## amorphous InGaZnO4 (cooled at 3 K/ps), Zn atom (bonded to 4 O at 1.89 to 2.06 Å), defect-free, quenched sample 1
r²SCAN results
remark: such values missed their lab check; a learned potential made the glass
quadrupole coupling C_Q of ⁶⁷Zn: -23.6 MHz
field-gradient asymmetry η: 0.82